DFT results

Q: What does PBEsol give for Mg6AlIn (space group P4/mmm) (remark: without LO-TO splitting)?
A: The highest zone-center phonon frequency is 257 cm-1.

Task: estimate the HSE12s+SOC result for Pd3PtSn4 (space group Pm).
Answer: calculated band gap 0.0 eV